CuAgCo(010) surface [No. 11], d_slab = 5.4 Å; PBE; magnetic moment: 0.59 μB/atom
ordered AlP0.5As0.5 [No. 6]; GW (G₀W₀@PBE); calculated band gap: 2.03 eV
Sn2TiS6 [No. 12]; PET-MAD-S 1.6+D3(BJ) (machine-learned potential); formation energy: -0.90 eV/atom
FeMnIn2O6 [No. 187], neutral In vacancy, 30-atom supercell, elemental reference states; PBE (remark: doubtful); formation energy: 3.69 eV